At the r2SCAN+rVV10 level, C₁₉H₁₇NaO₁₉Zn₃ (space group P1) shows a distance to the next valence band of 0.00 eV.

At the r2SCAN+rVV10 level, the 121Sb Mössbauer spectrum of Y6NiSb2 (space group P-62m) shows an isomer shift against InSb (Sb) of 1.74 mm/s, a quadrupole coupling (Sb) of 1.78 mm/s, a field gradient Vzz (Sb) of -4.07 ×10²¹ V/m² and a field gradient's asymmetry (Sb) of 0.00.

At the r2SCAN+rVV10 level, Ba2AsSe5 (space group Cm) shows a band centre from the Fermi level (filled shells, Se 4p) of -2.95 eV.

At the DFT (r2SCAN) level, Y2AuGa (space group P4/mmm) shows a volume of 23 Å³ per atom.

According to r2SCAN+rVV10, AgTi₂Te₄ (silver titanium telluride) (space group P2/m) has a mean Bader charge (Ag) of 0.26 e, a mean Bader charge (Ti) of 1.46 e and a mean Bader charge (Te) of -0.80 e.

At the r2SCAN+U level, Fe3Cr2Sb(PO4)6 (space group P1) shows a volume of 12 Å³ per atom.

At the DFT (r2SCAN) level, Pd8Zn2P (space group P4/mmm) shows an absorption of a small sphere in water (400 to 700 nm) of 16 μm²/μm³ and an absorption of a small sphere in water (700 to 1350 nm) of 4.7 μm²/μm³.

At the r2SCAN + spin-orbit coupling level, Rb₂LiRhCl₆ (rubidium lithium rhodium chloride) (space group P3̄m1) shows a r2SCAN gap with the coupling of 1.96 eV.

At the DFT (r2SCAN) level, ordered K₁.₅Na₀.₅SeO₄ (space group C2/c) shows a calculated band gap of 4.7 eV.

At the DFT (r2SCAN) level, La₂Rh₅InB₂ (lanthanum rhodium indium boride) (space group P4/mbm) shows a mean Bader charge (La) of 1.43 e, a mean Bader charge (Rh) of -0.56 e, a mean Bader charge (In) of 0.29 e and a mean Bader charge (B) of -0.17 e.

According to hybrid DFT (HSE06), CeNp₃O₈ (cerium neptunium oxide) (space group Cmmm) has a calculated least direct gap of 2.00 eV.

According to DFT (r2SCAN), the Ca-Au-Al compound Ca₄Au₃Al (space group Pmm2) has a volume of 26 Å³ per atom.

According to DFT (r2SCAN), Sc₂IrO₆ (scandium iridium oxide) (space group P4₂/mnm) has a Neel temperature of 64 K, a mean field temperature of 167 K and a Curie Weiss temperature of -270 K.

According to r2SCAN+rVV10, CoAu₂(CN)₈·8H₂O (space group P1̄) has an electron density of states mass of 11 m_e, an effective density of conduction states at 300 K of 8.9e+20 per cm³, a distance to the next conduction band of its spin of 0.15 eV, a distance to the conduction bottom of the other spin of 0.25 eV, a hole mass of 19 m_e and a hole density of states mass of 12 m_e.

According to DFT (r2SCAN), Pd4CuSn (space group C2/m) has a plasma frequency of 5.92 eV, a rms Fermi velocity of 7.30 ×10⁵ m/s, a resistivity times mean free path of 10.6 ×10⁻¹⁶ Ω m², a lowest plasma frequency of 5.30 eV, a highest plasma frequency of 6.22 eV and a resistivity times mean free path along best axis of 9.78 ×10⁻¹⁶ Ω m².

At the DFT (r2SCAN) level, the La-Ga-Sn compound La₅GaSn₂ (space group I4/mcm) shows a magnetic moment of 0.3 μB per atom.